Computed values

Within HSE06, Sr2Pd2Ga (C2/c) is found to have a computed E_gap of 0.00 eV.

Within HSE06, the (001) surface of PtAg8 (I4/mmm) (6.0 Å film) is found to have a workfunction of 4.28 eV.

Within r²SCAN, a neutral Zr-on-Al antisite in Zr2AlC (R-3m) (28-atom cell, from the pure elements) is found to have a formation energy E_f of 1.10 eV.

the Ca2YZn3 (110) surface (P4/mmm) (5.0 Å film) was studied in r²SCAN, where its mean NN distance equals 2.922 Å, its film thickness measured between the outermost atomic centers equals 2.883 Å and its separation of the closest pair of atoms equals 2.854 Å.

A neutral vacancy on the lithium sublattice in Li2VF6 (P4_2/mnm) (36-atom cell, from the pure elements) was studied in HSE06 (remark: doubtful: it includes the strain energy of another functional's geometry), where its formation energy E_f equals 5.95 eV.

the BaCaSb (100) surface (P4/nmm) (4.9 Å film) was studied in vdW-DF3-opt1, where its near-Fermi-level density of states (DOS, window half-width ≈ 0.2 eV) equals 1.590 states/eV per atom.

the Li4SrBi2 (11-20) surface (R-3m) (4.8 Å film) was studied in GGA-PBEsol, where its ionization potential (IP) equals 3.43 eV.

Within rMS-RPBEl, Sc6Al6SiN11 (Cm) is found to have a computed occupied-unoccupied gap of 0.000 eV.

Sn6Te4Se (C2) was studied in r²SCAN, where its ΔHf equals -0.13 eV per atom.

the Si2GeN4 (010) surface (P2_1/m) (5.9 Å film) was studied in HSE06, where its ionization potential (IP) equals 6.95 eV.

Sr substituting for Ba (6-fold site) in Ba3MoO6 (C2/m) (1 in 12) was studied in r²SCAN, where its substitutional energy equals -0.75 eV.

Sc6As2PSb2Bi (C2/m) was studied in HSE06, where its computed E_gap equals 0.00 eV.